DFT results

1. inverse Heusler CoMn$_2$Ge, (110) face, 4.0 Å film: vdW-DF-cx work function 4.1 eV
2. CaHg, (110) film, about 10 Å thick, with Mg for the outermost Hg: GGA-PBEsol work function 3.3 eV
3. PtAu3 (Pmmm), (110) surface, 9.3 Å film: HSE work function 5.4 eV
4. ZnAuZr$_2$ (No. 123), (110) face, 4.4 Å film: r²SCAN work function 3.8 eV
5. ZrPdAs$_2$ (No. 129), (100) face, 7.7 Å film: r²SCAN work function 4.6 eV
6. MoW$_2$Ta$_3$ (No. 10), (100) face, 5.6 Å film: GGA-PBEsol work function 4.0 eV
7. Al$_3$Mo$_5$ (No. 140), (001) face, 4.4 Å film: r²SCAN work function 4.2 eV
8. Pd$_7$Nb (No. 139), (100) face, 3.9 Å film: r²SCAN work function 4.9 eV